Computed values

a-SiO2 (4.1 OH/nm²), reaction [C2H3O2]* + HfCl4 → Cl* + [C2H3O2]HfCl3 at a full inhibitor layer of acetic acid (bound by AcOH + OH* → C2H3O2* + H2O; 3.4 per nm²), supercell area 1.45 nm², p_gas = 10 Pa by transition-state theory on rev-vdW-DF2//r2SCAN+rVV10 (remark: not checked against measurements; an unconfirmed saddle; one patch of a glass that a learned potential made; the separated products may be too high; the slab has a lower form; with estimated vibrations) → log10 of the site-normalised net rate (s⁻¹) at 150 °C, parallel reactions not considered -2.0, log10 of the site-normalised net rate (s⁻¹) at 250 °C, parallel reactions not considered -1.7, log10 of the site-normalised net rate (s⁻¹) at 350 °C, parallel reactions not considered -1.5